With r2SCAN, we obtain for Ho₂Cu(SO₄)₂(TeO₃)₂ (space group P-1) (T = 300 K) a phonon thermal conductivity along the a axis of 2.7 W m⁻¹ K⁻¹, a lattice contribution to the b-axis thermal conductivity of 1.8 W m⁻¹ K⁻¹ and a lattice part of the thermal conductivity along c of 1.9 W m⁻¹ K⁻¹.